Y2CuZnAs2O2 [P-4m2], Ga substituting for Zn, 1 in 4 by r²SCAN -> substitutional energy -0.13 eV
CdS [Pmmn], Se substituting for S (site 1 of 2), 1 in 12 by MACE-MPA-0 (machine-learned potential) -> substitutional energy 0.03 eV
Ca₃V₂O₈ (tricalcium divanadate) [C2/m], Pd incorporated on the Ca sublattice (site 1 of 2), on 1 of 12 sublattice sites by r²SCAN (remark: doubtful: the cell's symmetry or starting geometry may have kept it from a lower structure) -> substitutional energy 7.59 eV
TiZr₄Hf₂Sc [P4/mmm], Mg incorporated on the Ti sublattice, on 1 of 4 sublattice sites by HSE06 (remark: doubtful: it includes the strain energy of another functional's geometry) -> substitutional energy -0.28 eV
Ga₄AuPt₃Sr₂ [C222], Si incorporated on the Ga sublattice (site 2 of 3), on 1 of 12 sublattice sites by PET-OMat-S (machine-learned potential) -> substitutional energy 0.02 eV
ReW₃S₇Se [P3m1], F incorporated on the S sublattice (site 7 of 7), on 1 of 21 sublattice sites by HSE06+D3(BJ) -> substitutional energy 0.75 eV
Ag2CdSiSe2Te2 [Fmm2], Bi substituting for Te, 1 in 8 by SG4 (remark: doubtful: it includes the strain energy of another functional's geometry) -> substitutional energy 1.13 eV
VNi [Pnma], Au substituting for Ni (11-fold site), 1 in 16 by MS0 (remark: doubtful: it includes the strain energy of another functional's geometry) -> substitutional energy 0.58 eV
Ruddlesden-Popper distrontium titanate [I4/mmm], Ce incorporated on the Sr sublattice, on 1 of 10 sublattice sites by PBEsol -> substitutional energy -0.25 eV
rock-salt InAs [Fm-3m], Co substituting for In, 1 in 27 by PBEsol (remark: doubtful) -> substitutional energy 0.64 eV
ZnHgCd₃S₅ [P1], Cu incorporated on the Cd sublattice (site 1 of 3), on 1 of 9 sublattice sites by rev-vdW-DF2 (remark: doubtful: it includes the strain energy of another functional's geometry) -> substitutional energy 1.30 eV
CuPt₆Sb [P4/mmm], Co incorporated on the Pt sublattice (next to 4 Cu and 8 Pt), on 1 of 24 sublattice sites by PBEsol -> substitutional energy 0.41 eV
Al₃GaAs₂Sb₂ [P4̄m2], Sn incorporated on the Ga sublattice, on 1 of 4 sublattice sites by PBEsol -> substitutional energy 1.11 eV
InAg₂MgF₇ [Imma], Hg incorporated on the In sublattice, on 1 of 4 sublattice sites by WC (remark: doubtful: it includes the strain energy of another functional's geometry) -> substitutional energy 3.74 eV
IrFeV₆ [Pm3̄], Co incorporated on the Fe sublattice, on 1 of 4 sublattice sites by r²SCAN-L (remark: doubtful: it includes the strain energy of another functional's geometry) -> substitutional energy -0.19 eV
Ba5Ge2Bi [Fmmm], Si substituting for Ge, 1 in 8 by PBEsol -> substitutional energy 0.45 eV
MnP-type PdSi [Pnma], Ti substituting for Pd, 1 in 16 by MACE-MPA-0 (machine-learned potential) -> substitutional energy 0.44 eV
Cu₂ZnSnSe₄ (copper zinc tin selenide) [I4̄2m], Hf incorporated on the Sn sublattice, on 1 of 5 sublattice sites by PBEsol -> substitutional energy -1.62 eV
Ca2SnSe4 [Pbam], Sb substituting for Se (next to 4 Ca and 1 Sn), 1 in 16 by HSE06 -> substitutional energy 3.14 eV
Al₄ZnNi [Fddd], Sn incorporated on the Al sublattice, on 1 of 16 sublattice sites by PBEsol -> substitutional energy 0.33 eV
Pt₈YLa₃ [Cm], Ni incorporated on the Pt sublattice (site 1 of 4), on 1 of 24 sublattice sites by PBEsol -> substitutional energy 0.81 eV
Ag₃AsO₄ (silver orthoarsenate) [P4̄3n], W incorporated on the As sublattice, on 1 of 4 sublattice sites by LDA (remark: doubtful: it includes the strain energy of another functional's geometry) -> substitutional energy -2.80 eV
Sn₄Sr [C2/c], Pb incorporated on the Sn sublattice (11-fold site), on 1 of 24 sublattice sites by PET-OMat-S (machine-learned potential) -> substitutional energy 0.08 eV
PtPd2Ni5Ge8 [Pm], Ru substituting for Pd (next to 6 Ge, 2 Ni and 2 Pt), 1 in 4 by r²SCAN -> substitutional energy 0.22 eV